DFT results

crystal, case, functional, remark, result
amorphous In-Ga-Zn oxide (In:Ga:Zn = 4:2:3), "O atom (neighbours Zn at 1.90 Å (which has 4 O), Zn at 1.94 Å (5 O), In at 2.23 Å (5 O); 2.6 Å from the defect) at interstitial H (charge -1; as H on metal; nearest metals Zn at 1.6 Å, In at 2.0 Å, Zn at 2.7 Å, Zn at 2.8 Å and Zn at 3.1 Å)", r2SCAN, "such values missed their lab check; a learned potential made the glass; usually not the lowest form at this charge; includes a lasting rearrangement of the glass; the sign means little, as η is near 1", oxygen-17 quadrupolar coupling C_Q 2.41 MHz; asymmetry ηQ of the quadrupole coupling tensor 0.99
O vacancy with added Cl near the interface of orthorhombic Hf0.5Zr0.5O2(100) on amorphous Al2O3, "depth in a-Al2O3 = 0.7 Å, relative to interface 1", r2SCAN, one site in one model; a lower structure may be missing; not checked against measurements, binding energy (positive if bound) relative to a free Cl atom (Fermi level at the VBM of orthorhombic Hf0.5Zr0.5O2) -0.53 eV; binding energy (positive if bound) relative to a free Cl atom (Fermi level at mid-gap of orthorhombic Hf0.5Zr0.5O2) 1.69 eV